1. diamond cubic Si (Fd-3m), W on Si's site, charge -1, spin 1/2, about D2d symmetry, nucleus: W with 4 Si at 2.41 Å, part of the defect and with the most spin: HSE06 (remark: transition-metal guests' couplings missed their lab check; much of the isotropic part may be the PAW potential's error; the PAW potential made test molecules' isotropic parts too large; the orbital term is left out, and may be large; the isotropic part lacks core polarization; in a test radical the isotropic part was over 25% off the all-electron value) isotropic hyperfine parameter a for ¹⁸³W -43.4 MHz
2. monoclinic hafnium dioxide, Sr at the Hf position next to W at the Hf position, charge -1, spin 1/2, about C1 symmetry, nucleus: W with 7 O at 1.88 to 2.23 Å, part of the defect and with the most spin: DD-PBE0 on HSE06 geometries (remark: transition-metal guests' couplings missed their lab check; much of the isotropic part may be the PAW potential's error; the PAW potential made test molecules' isotropic parts too large; the orbital term is left out, and may be large; the isotropic part lacks core polarization) isotropic hyperfine parameter a for ¹⁸³W -197 MHz
3. ordered Hf$_{0.5}$Zr$_{0.5}$O$_2$ (Pc), W at the Hf position next to interstitial O, polar orthorhombic phase, Hf and Zr in alternate (001) planes, charge -1, spin 1/2, about C1 symmetry, nucleus: W with 7 O at 1.85 to 2.24 Å, part of the defect and with the most spin: HSE06 (remark: transition-metal guests' couplings missed their lab check; much of the isotropic part may be the PAW potential's error; the PAW potential made test molecules' isotropic parts too large; the orbital term is left out, and may be large; the isotropic part lacks core polarization; in a test radical the isotropic part was over 25% off the all-electron value) isotropic hyperfine parameter a for ¹⁸³W -169 MHz
4. tetragonal strontium titanium oxide (I4/mcm), W at the Ti position, charge +1, spin 1/2, about C1 symmetry, nucleus: W with 6 O at 1.88 to 1.97 Å, part of the defect and with the most spin: DD-PBE0 on HSE06 geometries (remark: transition-metal guests' couplings missed their lab check; much of the isotropic part may be the PAW potential's error; the PAW potential made test molecules' isotropic parts too large; some of the distortion may be the host's own; the orbital term is left out, and may be large; the isotropic part lacks core polarization) isotropic hyperfine parameter a for ¹⁸³W -98.1 MHz